Simulation summary

When FeCo4Zn2Sn in P4/mmm is calculated with MACE-MPA-0 (machine-learned potential), the Voigt–Reuss–Hill shear modulus is 59.85 GPa, the Young's modulus (Voigt–Reuss–Hill average) is 161.0 GPa, the C11 is 288.4 GPa, the C12 is 74.30 GPa, the C13 is 160.3 GPa and the C33 is 195.4 GPa.
We ran PET-OMAD-S (machine-learned potential) on ordered ZnS₀.₆₂₅Se₀.₂₅Te₀.₁₂₅ in No. 156 and found that its volume is 21 Å³ per atom.
We ran rSCAN on In1 Pd3 Zn2 in No. 123 and found that its D(E) averaged from about 0.2 eV below to about 0.2 eV above E_F is 0.361 states/eV per atom.
When Cd3 Pb1 Te4 in No. 221 is calculated with DFT-r2SCAN, the ΔE_f is -0.4 eV atom⁻¹.
When As2 Co2 Y1 in No. 139 is calculated with DFT-r2SCAN, the ΔE_f is -0.7 eV atom⁻¹.
When Pb2 S2 Se1 Zn1 in No. 36 (-1% (001) biaxial strain) is calculated with DFT-HSE06, the calculated lowest direct bandgap is 2.228 eV.
We ran DFT-PBEsol on Mn1 Ni7 in No. 123 and found that its ρ is 9.132 g cm⁻³, its ⟨d_NN⟩ is 2.463 Å, its a is 4.926 Å, its c-axis lattice parameter is 6.981 Å and its average nearest-neighbor distance at the 12-coordinate Ni site is 2.465 Å.
We ran PBEsol+DMFT on Ga8 Hf1 Mn3 in No. 156 and found that its maximum dynamically screened moment of a d shell in the paramagnetic state is 3.642 Bohr magnetons and its instantaneous d-shell moment (maximum over sites) is 3.765 Bohr magnetons.
We ran DFT-r2SCAN on Co3 Fe1 Mn1 Ni3 in No. 65 (remark: doubtful: it includes the strain energy of another functional's geometry) and found that its ΔE_f is -0.1 eV atom⁻¹.
When Hf2Fe6B in Fm-3m is calculated with PBEsol+DMFT, the maximum dynamically screened moment of a d shell in the paramagnetic state is 0.801 Bohr magnetons, the instantaneous d-shell moment (maximum over sites) is 1.905 Bohr magnetons and the quasiparticle mass enhancement 1/Z is 1.920.
We ran DFT-r2SCAN on Co1 O6 Pb1 Ru1 in No. 149 and found that its D(E) averaged from about 0.4 eV below to about 0.4 eV above E_F is 0.380 states/eV per atom, its spin polarisation in the vicinity of the Fermi level is 56.96 % and its maximum local spin moment is 1.145 Bohr magnetons.
When Br1 Co1 La1 Nb2 O7 in No. 123 is calculated with v2-sregTM, the D(E) averaged from about 0.4 eV below to about 0.4 eV above E_F is 0.256 states/eV per atom, the spin polarisation in the vicinity of the Fermi level is -85.50 % and the maximum local spin moment is 2.591 Bohr magnetons.
When Sr3TiFe2O9 in P4/mmm (+1.6% uniaxial strain along [110], other dimensions held) is calculated with PET-OMat-S (machine-learned potential), the strain energy E_s is 2.464 meV atom⁻¹ and the axial stress under uniaxial loading (tensile positive) is 4.000 GPa.
We ran PET-OMat-S (machine-learned potential) on Al4 Co1 Rh1 in No. 65 and found that its ΔE_f is -0.6 eV atom⁻¹.
When Cd1 Mg2 O3 in No. 10 is calculated with DFT (LDA), the volume is 10 Å³ per atom.
We ran GAM on Co5 Cu2 Ru1 in No. 187 (remark: doubtful: it includes the strain energy of another functional's geometry) and found that its ΔE_f is 0.2 eV atom⁻¹.